First-principles data

According to optB86b-vdW on r2SCAN geometries, vacancy-mediated migration of Cd in vanadium(III) nitride (P-6m2) (occupying the V lattice site, associated with a missing V atom) (remark: the same calculation in r2SCAN missed its lab check; a structure wasn't relaxed in its final electronic state) has a diffusion activation energy at constant vacancy concentration of 2.06 eV.